Simulation summary

- SnC7 (Pmm2), at a pressure of 2 GPa: DFT (PBEsol) volume per atom 7.7 Å^3/atom
- TiCo3Si8 (Cmmm), at a pressure of 4 GPa: PET-OMAD-S (machine-learned potential) volume per atom 13.3 Å^3/atom
- InGaPAs (R3m): GFN1-xTB (tight binding) volume per atom 24.4 Å^3/atom
- yttrium hexaboride (Pm-3m), +1.5% equibiaxial strain in (111): DFT (PBEsol) volume per atom 9.8 Å^3/atom